Calculated properties

PW6B95-D3(BJ)//ωB97X-D3(BJ) predicts that the bimolecular gas-phase exchange Co(CH2CHCH2)(CO)3 + TiCl4 → CoCl(CO)3 + Ti(CH2CHCH2)Cl3 (remark: not checked against measurements) has a singlet TS enthalpy at 298 K with respect to the isolated reactants (step 2 of 2) of 66.3 kJ mol⁻¹.

r2SCAN-D4//ωB97X-D3(BJ) gives the gas-phase reaction Hf(CH3)2Cp2 + HOSiH2OSiH2OH → Hf(OSiH2OSiH2OH)(CH3)2Cp + CpH (path: direct proton transfer from the second OH; second reactant: a molecular model of a pair of neighbouring silanols; surface modeled: silica) (remark: not checked against measurements; part of the path wasn't followed, so the barrier may be higher) a singlet TS enthalpy at 298 K with respect to the isolated reactants (step 1 of 2) of 27.2 kJ mol⁻¹.

ωB97M-V//ωB97X-D3(BJ) gives the gas-phase ligand exchange Sc(Me-amd)Cp2 + SiH2Cl2 → ScCp2Cl + SiH2ClN(C(CH3)(NCH3))(CH3) (Me-amd: N,N'-dimethylacetamidinate) (remark: not checked against measurements) a singlet TS enthalpy at 298 K with respect to the isolated reactants (step 2 of 2) of 9.0 kJ mol⁻¹.

r2SCAN-D4//ωB97X-D3(BJ) predicts that the gas-phase addition reaction of CrO2Cl2 with BCl3 giving CrO(BCl2O)Cl3 (remark: not checked against measurements; part of the path wasn't followed, so the barrier may be higher) has a singlet TS enthalpy at 298 K with respect to the isolated reactants (step 1 of 2) of 39.0 kJ mol⁻¹.

r2SCAN-D4//ωB97X-D3(BJ) gives the gas-phase reaction WF6 + Si(NH2)(OSiH3)3 → W(NH2)F5 + SiF(OSiH3)3 (second reactant: a molecular model of an amino group on oxide; surface modeled: silicon oxynitride) (remark: not checked against measurements; DFT didn't confirm the whole path) a singlet TS enthalpy at 298 K with respect to the isolated reactants (step 1 of 2) of 29.3 kJ mol⁻¹.

PW6B95-D3(BJ)//ωB97X-D3(BJ) predicts that the gas-phase ligand exchange MoCp2Cl2 + AlCl3 → MoCpCl3 + AlCpCl2 (remark: not checked against measurements; spin-contaminated) has a singlet TS enthalpy at 298 K with respect to the isolated reactants (step 1 of 2) of 58.7 kJ mol⁻¹.

ωB97M-V//ωB97X-D3(BJ) gives the bimolecular gas-phase exchange SnCl2 + SiF4 → SnClF + SiClF3 (remark: not checked against measurements) a singlet TS enthalpy at 298 K with respect to the isolated reactants (step 2 of 2) of 55.6 kJ mol⁻¹.

PW6B95-D3(BJ)//ωB97X-D3(BJ) predicts that the gas-phase ligand exchange TiF4 + TiCl4 → TiClF3 + TiCl3F (remark: not checked against measurements; DFT didn't confirm the whole path) has a singlet TS enthalpy at 298 K with respect to the isolated reactants (step 1 of 2) of -14.5 kJ mol⁻¹.

PBE0-D3(BJ)//ωB97X-D3(BJ) predicts that the gas-phase protolysis PtH(CH3)(cod) + H2 → PtH2(cod) + CH4 (cod: 1,5-cyclooctadiene) (remark: the same calculation in ωB97M-V missed its lab check on activation energies) has a singlet TS enthalpy at 298 K with respect to the isolated reactants (step 2 of 2) of 93.0 kJ mol⁻¹.

PW6B95-D3(BJ)//ωB97X-D3(BJ) predicts that the gas-phase ligand exchange Ir(acac)(cod) + AlCl3 → Ir(cod)Cl + Al(acac)Cl2 (acac: acetylacetonate, cod: 1,5-cyclooctadiene) (remark: not checked against measurements; a lower saddle may exist) has a singlet TS enthalpy at 298 K with respect to the isolated reactants (step 2 of 2) of -144.0 kJ mol⁻¹.

PBE0-D3(BJ)//ωB97X-D3(BJ) gives the gas-phase protolysis Pt(MeCp)(CH3)Cl2 + HCl → Pt(MeCp)Cl3 + CH4 (remark: the same calculation in ωB97M-V missed its lab check on activation energies) a singlet TS enthalpy at 298 K with respect to the isolated reactants (step 2 of 2) of 147.6 kJ mol⁻¹.

CCSD(T)//ωB97X-D3(BJ) predicts that the gas-phase protolysis Ta(OH)2Br3 + H2O → Ta(OH)3Br2 + HBr (remark: the same calculation in ωB97M-V missed its lab check on activation energies; a lower saddle may exist; its basis overbinds saddles with such heavy atoms, so the barrier is probably too low) has a singlet TS enthalpy at 298 K with respect to the isolated reactants (step 1 of 2) of -6.3 kJ mol⁻¹.

PBE0-D3(BJ)//ωB97X-D3(BJ) predicts that the bimolecular gas-phase exchange BBr3 + AlI3 → BBr2I + AlBrI2 (remark: not checked against measurements) has a singlet TS enthalpy at 298 K with respect to the isolated reactants (step 1 of 2) of -26.1 kJ mol⁻¹.

ωB97M-V//ωB97X-D3(BJ) predicts that the gas-phase ligand exchange Ir(EtCp)(CO)2 + Al(CH3)3 → Ir(CH3)(CO)2 + Al(EtCp)(CH3)2 (remark: not checked against measurements) has a singlet TS enthalpy at 298 K with respect to the isolated reactants (step 1 of 2) of 106.9 kJ mol⁻¹.

ωB97M-V//ωB97X-D3(BJ) predicts that the gas-phase protolysis Pt(MeCp)(CH3)2I + HI → Pt(MeCp)(CH3)I2 + CH4 (remark: this method missed its lab check on activation energies) has a singlet TS enthalpy at 298 K with respect to the isolated reactants (step 1 of 2) of 101.4 kJ mol⁻¹.

r2SCAN-D4//ωB97X-D3(BJ) gives the bimolecular gas-phase exchange HfI4 + BCl3 → HfClI3 + BCl2I (remark: not checked against measurements) a singlet TS enthalpy at 298 K with respect to the isolated reactants (step 1 of 2) of 19.5 kJ mol⁻¹.

PW6B95-D3(BJ)//ωB97X-D3(BJ) predicts that the reaction of MoO(NH2)2Cl2 with NH3 to form MoO(NH2)3Cl and HCl in the gas phase (remark: the same calculation in ωB97M-V missed its lab check on activation energies; a lower saddle may exist) has a singlet TS enthalpy at 298 K with respect to the isolated reactants (step 1 of 2) of 43.9 kJ mol⁻¹.

PBE0-D3(BJ)//ωB97X-D3(BJ) gives the bimolecular gas-phase exchange MoO2Cl2 + In(CH3)3 → MoO2(CH3)Cl + In(CH3)2Cl (remark: not checked against measurements; DFT didn't confirm the whole path; part of the path wasn't followed, so the barrier may be higher) an enthalpy change from the separated reactants to the singlet activated complex at 298 K of -5.4 kJ mol⁻¹.

r2SCAN-D4//ωB97X-D3(BJ) predicts that the gas-phase protolysis Ti(NH2)CpCl2 + NH3 → Ti(NH2)2CpCl + HCl (remark: the same calculation in ωB97M-V missed its lab check on activation energies) has a singlet TS enthalpy at 298 K with respect to the isolated reactants (step 1 of 2) of 50.4 kJ mol⁻¹.

PW6B95-D3(BJ)//ωB97X-D3(BJ) predicts that the gas-phase oxidative addition Rh(hfac)(CO) + HCl -> RhH(hfac)Cl(CO) (hfac = hexafluoroacetylacetonate) (hfac: hexafluoroacetylacetonate) (remark: the same calculation in ωB97M-V missed its lab check on activation energies) has a singlet TS enthalpy at 298 K with respect to the isolated reactants (step 1 of 2) of -69.5 kJ mol⁻¹.

ωB97M-V//ωB97X-D3(BJ) gives the insertion channel of the gas-phase GeH2 + TiI4 reaction leading to Ti(GeH2I)I3 (remark: this method missed its lab check on activation energies) a singlet TS enthalpy at 298 K with respect to the isolated reactants (step 2 of 2) of -120.5 kJ mol⁻¹.

PBE0-D3(BJ)//ωB97X-D3(BJ) predicts that the gas-phase ligand-exchange reaction RhCl3 + SiH3N(CH3)2 → Rh(N(CH3)2)Cl2 + SiH3Cl (remark: not checked against measurements; the saddle lies below the separated products; a ground state's spin is unsure; part of the path wasn't followed, so the barrier may be higher) has an enthalpy change from the separated reactants to the singlet activated complex at 298 K of -118.5 kJ mol⁻¹.